First-principles data

Compound, Space group, Case, Method, Result
ZnMoNbTi, "P4mm, no. 99", "(110) slab, film 6.9 angstroms in thickness", r2SCAN, ⟨d_NN⟩ 2.670 Å; slab thickness d between the centres of the outermost atoms 4.645 Å; shortest interatomic distance 2.617 Å
Zn2Au2Ba3P4, "P-3m1, no. 164", -, HSEsol, DOS near E_F (about ±0.4 eV) 0.098 states/eV per atom